Computed values

When Pb4SbBr5 (C2/m) is calculated with PBEsol, the orientationally averaged effective hole mass (harmonic average) is 0.215 mₑ, the VRH shear modulus G is 7.81 GPa, the Young's modulus (Voigt–Reuss–Hill average) is 19.82 GPa, the ν (Hill average) is 0.269 and the longitudinal sound velocity v_l (polycrystalline) is 1.989 km/s.
We ran WC on Ca2Pt2Al (Immm) (+1.5% [001] uniaxial strain) and found that its DOS within ~0.2 eV of E_F is 0.417 states/eV per atom.
We ran MACE-MPA-0+D3(BJ) (machine-learned potential) on ordered LaSbO2I1.5Br0.5 (I4mm) and found that its E_form is -2.14 eV per atom.
We ran r2SCAN on NbMoSi3C5 (P3m1) and found that its DOS within ~0.2 eV of E_F is 0.341 states/eV per atom.
When KIrSe2 (P-3m1) (constrained to the KIrS2 lattice) is calculated with HSE06, the computed band gap E_g is 2.12 eV.
When Pt3Ni5 (I-4m2) is calculated with EAM (force field), the elastic stiffness c44 is 88.29 GPa, the ν (Hill average) is 0.368, the longitudinal sound velocity v_l (polycrystalline) is 4.338 km/s, the shear sound speed (polycrystalline) is 1.983 km/s and the θ_D^el is 290.5 K.
We ran LDA+U on Ba3SrFe2Se9 (P3m1) (remark: not the ground state) and found that its DOS within ~0.4 eV of E_F is 0.461 states/eV per atom and its largest atomic spin magnetic moment is 3.484 Bohr magnetons.
When HfSn3S4Se2Te2 (Cm) ((001)-plane biaxial strain: -2.4%, cell clamped out of plane) is calculated with r2SCAN+D3(BJ), the ⟨d_NN⟩ is 2.608 angstrom, the shortest Sn–X distance (X in the first shell) is 2.588 angstrom and the maximum first-shell bond length around tin is 2.884 angstrom.
When CdMg3Se2Te2 (R3m) is calculated with MACE-MPA-0 (machine-learned potential), the bulk modulus is 40 GPa.
When GaAl6BN8 (P3m1) is calculated with HSE06, the E_form is -1.21 eV per atom.
We ran PET-OMat-S (machine-learned potential) on ordered CdS0.8Se0.2 (I4/m) (remark: without LO-TO splitting) and found that its ω_max(Γ) is 241 cm⁻¹.
When CdHf2Mo (P4/mmm) is calculated with PBEsol, the bulk modulus is 127 GPa.
We ran HISS on CsIBr (Cm) (Cm configuration, 100% heteroatomic pairs) and found that its computed band gap E_g is 3.15 eV.
When η-AuSn4 (Ccce) is calculated with PBEsol, the E_form is -0.13 eV per atom. As measured, AuSn4 (η, Aea2) has a formation enthalpy of -0.0802 eV/atom (273 K).
When NbVO4 (Pmn21) is calculated with TM, the magnetization M is 0.33 μ_B/atom.
When ordered Ba0.5Ca0.5TiO3 (Pmm2) is calculated with evGW@r2SCAN, the computed smallest direct gap is 5.208 eV.
We ran r2SCAN on CsMg4SbAs2 (P4/mmm) ((100)-plane biaxial strain: +2%, cell clamped out of plane) and found that its elastic strain energy is 4.551 meV per atom and its half-trace of the in-plane stress tensor (compression negative) is 1.236 GPa.
We ran HSEsol on D019 WCo3 (P63/mmc) (+2.4% biaxial strain in the (0001) plane, other dimensions held) (remark: doubtful) and found that its elastic strain energy is 28.17 meV per atom and its half-trace of the in-plane stress tensor (compression negative) is 15.44 GPa.
We ran MS0 on nitinol (R-3m) and found that its E_form is -0.10 eV per atom. When TiNi (phase not stated) is measured, the formation enthalpy is -15.9 kcal/mol (298 K).
When ordered RuSi0.5Ge0.5 (Fm-3m) is calculated with optPBE-vdW, the DOS within ~0.4 eV of E_F is 0.230 states/eV per atom and the energy difference ΔE with respect to the P-3m1 ordered configuration is 13.66 meV per atom.
When Pd5Si (P-62m) is calculated with MVS, the computed band gap E_g is 0.00 eV.
When CdPb3Zn2O6 (Cmm2) is calculated with r2SCAN+rVV10, the mass density is 7.866 g cm⁻³, the ⟨d_NN⟩ is 2.113 angstrom, the unit-cell parameter a is 5.724 angstrom, the lattice constant b is 17.27 angstrom, the length of lattice vector c is 4.103 angstrom and the Pb-site bond length averaged over the 4 nearest neighbours is 2.353 angstrom.
We ran r2SCAN on In5GaAlN7 (R3m) and found that its mass density is 7.882 g cm⁻³, its ⟨d_NN⟩ is 2.239 angstrom, its unit-cell parameter a is 3.191 angstrom, its length of lattice vector c is 55.10 angstrom and its N-site bond length averaged over the 6 nearest neighbours is 2.264 angstrom.
We ran r2SCAN on Mg3HfSe2Br6 (P21/c) (remark: doubtful) and found that its CBM effective mass is 1.24 mₑ.